DFT results

According to r²SCAN+rVV10, CuMoTeO₆ in P-42₁m has a μ_Cu of 0.71 μ_B.
At the r²SCAN+U level, CsUMoO₆ in Imma shows a μ_U of 0.14 μ_B and a μ_Mo of 0.51 μ_B.